Formula & Case & Functional & Remark & Widest Cl–Mo–N angle [degrees] \\
\hline
gaseous MoCl5(NHtBu) & name: (tert-butylamido)pentachloromolybdenum & ωB97X-D3(BJ) & the neutral has a lower form & 159 \\
gaseous MoCl4(NH2) & name: amidotetrachloromolybdenum & ωB97X-D3(BJ) & - & 116 \\